MnCoNi4 in Pmm2, no. 25 / DFT (PBEsol) / average DOS within approximately ±0.4 eV of the Fermi level: 1.441 states/eV per atom / degree of spin polarisation around E_F: -16.30 % / max. Γ phonon freq. (computed cell): 313.6 cm-1 / maximum local spin moment: 2.335 μ_B
Sc2SiO2 in I4/mmm, no. 139 / hybrid DFT (HSE06) / average DOS within approximately ±0.4 eV of the Fermi level: 0.160 states/eV per atom